crystal	symmetry	system	method	remark	result
wurtzite ZnO	-	complex formed by an Ag-for-Zn substitution and a F-for-O substitution, charge +1, spin 1/2, about Cs symmetry, nucleus: Zn with 4 O at 1.96 to 1.99 Å, 3.25 Å from the atom with the most spin, mean of 2 alike	DFT-HSE06	-	C_Q(⁶⁷Zn) 5.00 MHz; asymmetry parameter η 0.60; Voronoi atomic spin population ρ 0.000 electrons; s-projected spin magnetization within the atom's PAW sphere -0.001 electrons; integrated p spin density inside the atomic PAW sphere -0.001 electrons; d-projected spin magnetization within the atom's PAW sphere 0.003 electrons
beta-Ga2O3	C2/m	complex formed by a Zn-for-Ga substitution and a Zn-for-Ga substitution, charge -1, spin 1/2, on the Ga site with 4 O at a mean 1.84 Å and the Ga site with 4 O at a mean 1.84 Å, about Cs symmetry, nucleus: Zn with 4 O at 1.89 to 1.99 Å, part of the defect, 1.99 Å from the atom with the most spin, mean of 2 alike	DFT-HSE06	-	C_Q(⁶⁷Zn) 22.0 MHz; asymmetry parameter η 0.64; Voronoi atomic spin population ρ 0.005 electrons; s-projected spin magnetization within the atom's PAW sphere -0.004 electrons; integrated p spin density inside the atomic PAW sphere -0.006 electrons; d-projected spin magnetization within the atom's PAW sphere 0.014 electrons
alpha-Al2O3	-	complex formed by a Zn-for-Al substitution and a Zn-for-Al substitution, charge +1, spin 3/2, about C1 symmetry, nucleus: Zn with 6 O at 1.92 to 2.08 Å, part of the defect, 1.99 Å from the atom with the most spin	r2SCAN on HSE06 geometries	the ground state is unsure	C_Q(⁶⁷Zn) -13.4 MHz; Voronoi atomic spin population ρ 0.170 electrons
hexagonal GaN	-	complex formed by a Zn-for-Ga substitution and a N vacancy, charge +1, spin 1/2, about Cs symmetry, nucleus: Zn with 3 N at 1.95 to 1.96 Å, part of the defect, 3.5 Å from the atom with the most spin	DD-PBE0 on HSE06 geometries	this charge is never the stable one	C_Q(⁶⁷Zn) 65.9 MHz; Voronoi atomic spin population ρ 0.088 electrons